MoW2NbS8 in Pmm2, #25, neutral sulfur-site vacancy (site 3 of 4), 24-site supercell, all Δμ = 0 relative to the elemental phases; rev-vdW-DF2; defect formation energy: 2.9 eV
SnZn2AuSr in I4mm, #107, neutral strontium-site vacancy, 25-site supercell, all Δμ = 0 relative to the elemental phases; SevenNet-0 (machine-learned potential); defect formation energy: 2.5 eV
MnRb4Br6 in R-3c, #167, neutral bromine-site vacancy, 44-site supercell, all Δμ = 0 relative to the elemental phases; DFT-PBEsol; defect formation energy: 3.6 eV
ordered ScSe0.5S0.5 in P63/mmc, #194, neutral selenium-site vacancy, 32-site supercell, all Δμ = 0 relative to the elemental phases; SOGGA (remark: doubtful: it includes the strain energy of another functional's geometry); defect formation energy: 4.3 eV
HfNb2IrO8 in Cmmm, neutral O interstitial, 24-atom cell, from the pure elements; MACE-MPA-0 (machine-learned potential); defect formation energy: -0.4 eV
RuNi2CaO6 in R3, #146, neutral helium in an interstitial position, 40-site supercell, all Δμ = 0 relative to the elemental phases; r2SCAN+rVV10; defect formation energy: 1.1 eV
Mo2WCr3C6 in P3m1, #156, neutral carbon-site vacancy (site 2 of 6), 48-site supercell, all Δμ = 0 relative to the elemental phases; DFT-PBEsol; defect formation energy: 2.2 eV
PdNi3Au3In3 in P3m1, neutral Au vacancy (next to 3 Au, 3 In and 5 Ni), 30-atom cell, from the pure elements; PET-OMat-S (machine-learned potential); defect formation energy: 1.5 eV